First-principles data

| Compound | Case | Theory | Remark | E$_{t}$ − E$_{v}$ (+3/+2), In$_{0.5}$Ga$_{0.5}$As [eV] | Trap depth below the In$_{0.5}$Ga$_{0.5}$As conduction band edge, +3/+2 transition [eV] | E$_{t}$ − E$_{v}$ (+3/+2), a-Al$_{2}$O$_{3}$ [eV] | E$_{CBM}$(a-Al$_{2}$O$_{3}$) − ε(+3/+2) [eV] |
|---|---|---|---|---|---|---|---|
| As vacancy near the Al$_{2}$O$_{3}$/cation-terminated In$_{0.5}$Ga$_{0.5}$As(001) interface | interface 1 (Al$_{2}$O$_{3}$ on the upper cation-terminated (001) face of In$_{0.5}$Ga$_{0.5}$As), 4.9 Å into In$_{0.5}$Ga$_{0.5}$As, bonded to 2 Ga + 2 In | HSE | one site in one model; a metastable level; not converged with the cell's size; this method missed its lab check | 0.03 | 0.49 | 2.43 | 3.01 |